SCAN predicts that monoclinic CuAuK4P2 [C2/m, No. 12] (remark: doubtful: it includes the strain energy of another functional's geometry) has a formation energy of -0.55 eV per atom.
r2SCAN predicts that Mn at the Ni position in hexagonal Ni3PdLaB [P6/mmm, No. 191] (1 of 18 replaced) has a density of states within about 0.4 eV of the Fermi level of 0.468 states/eV per atom, a spin polarisation near the Fermi level of -6.33 %, a net spin moment of the cell of 3.111 μB and a largest spin moment on one atom of 3.349 μB.
PBEsol predicts that monoclinic Pt16Sn2W9 [C2, No. 5] (long dopant–dopant distance) has a density of states within about 0.4 eV of the Fermi level of 0.606 states/eV per atom and an interaction energy of the pair (negative for attraction) of 0.196 eV.
r2SCAN+rVV10 predicts that Pb at the Si position in tetragonal Pd5ScSi [P4/mmm, No. 123] (1 of 4 replaced) has a density of states within about 0.4 eV of the Fermi level of 0.209 states/eV per atom.